First-principles data

| crystal | case | theory | remark | core-level Ru 3d5/2 binding energy (from the Fermi level, calibrated to one measured line) [eV] | core-level Ru 3d5/2 binding-energy shift (relative to the substrate's own line) [eV] |
|---|---|---|---|---|---|
| Ru(0001) with 1 ML of H in fcc sites | surface Ru atom (bonded to 3 H and 9 Ru, and to Si of the adsorbate; 0.2 Å above the adsorbate-free surface's top heavy atom; one of 2 alike) beside intact adsorbed SiH3, surface coverage 0.99 nm⁻² | PBEsol ΔSCF on r2SCAN+rVV10 geometries | its lab check passed, but had no case like this; a bond of the surface opens | 279.97 | -0.02 |